aqueous [CaCl(H2O)6]⁺, pentagonal bipyramidal, singlet by B3LYP-D4/C-PCM with no outer waters -> bond length from Ca to Cl 2.690 Å, shortest bond length from Ca to water 2.414 Å, longest bond length from Ca to water 2.478 Å